Simulation summary

formula; system; theory; remark; result
amorphous In-Ga oxide (In:Ga = 3:1); 108 O atoms, defect-free, quenched sample 5; r2SCAN; "such values missed their lab check; a learned potential made the glass"; "mean absolute C_Q(¹⁷O) (all sites) 3.13 MHz; mean abs(C_Q) of ¹⁷O (41 sites, O–metal CN = 3) 4.52 MHz; mean abs(C_Q) of ¹⁷O (66 sites, O–metal CN = 4) 2.29 MHz"
amorphous GaZnO_x (Ga/Zn = 1/1); 90 O atoms, defect-free, quenched sample 4; HSE06 on r2SCAN geometries; "such values missed their lab check; a learned potential made the glass"; "mean absolute C_Q(¹⁷O) (all sites) 4.28 MHz; mean abs(C_Q) of ¹⁷O (54 sites, O–metal CN = 3) 5.17 MHz; mean abs(C_Q) of ¹⁷O (36 sites, O–metal CN = 4) 2.94 MHz"